compound & system & method & remark & activation barrier from the separately adsorbed reactants [eV] \\
\hline
reaction TiI4* + SiH3* → TiI3* + SiH3I* on Si-terminated TiSi(210) (axes b < c < a) & - & optB88-vdW//rev-vdW-DF2 & the same calculation in rev-vdW-DF2 missed its lab check; close to its periodic image, so may depend on the cell's size & 0.37 \\
reaction MoH2Cp2* + O* → MoH2(Cp)* + cyclo[CH(O)CHCHCHCH]* on Mo(110) & - & optB88-vdW//rev-vdW-DF2 & the same calculation in rev-vdW-DF2 missed its lab check; a lower minimum lies just before the saddle & 0.96 \\
Ir(111) surface reaction between an adsorbed hfac ligand and H2O2* that produces H(hfac)* and OOH* & Hhfac: hexafluoroacetylacetone (enol), hfac: hexafluoroacetylacetonate & optB88-vdW//rev-vdW-DF2 & the same calculation in rev-vdW-DF2 missed its lab check; a lower minimum lies just before the saddle; the top lies below the separated reactants or products & -0.13 \\
the reaction RhCp(CO)2* + O* → Rh(cyclo[CCHCHCHCH])(CO)2* + OH* on Rh(111) & - & RPBE//rev-vdW-DF2 & - & 1.45 \\